1. Pb5Si3 [No. 6]: hybrid DFT (HSE06) volume 32.3 Å³/atom
2. Ni5Pt [No. 10]: r2SCAN+rVV10 volume 11.3 Å³/atom
3. BaCaSnBi [Pmmm]: MS-B86bl volume 34.2 Å³/atom
4. GaAl3N4 [P-43m], +1.5% biaxial strain in the (001) plane: DFT (PBEsol) volume 10.8 Å³/atom
5. GaLi2BS4 [No. 82]: DFT (PBEsol) volume 17.1 Å³/atom
6. AgYO2 [No. 194]: LDA+U volume 15.7 Å³/atom
7. SnSi7 [P3m1], +2.4% biaxial strain in the (0001) plane: DFT (PBEsol) volume 22.4 Å³/atom
8. MgCu2SiSTe3 [Cm]: DFT (PBEsol) volume 24.7 Å³/atom
9. Ca3Al2Te6 [R3], -3% biaxial strain in the (0001) plane: DFT (PBEsol) volume 35.0 Å³/atom
10. BiTeI [No. 12]: rVV10 volume 38.2 Å³/atom
11. PtRhIr2 [No. 25]: PET-OMat-S (machine-learned potential) volume 14.6 Å³/atom
12. GaZn2Ti3 [No. 123], -1.5% biaxial strain in the (001) plane: AM05 volume 14.7 Å³/atom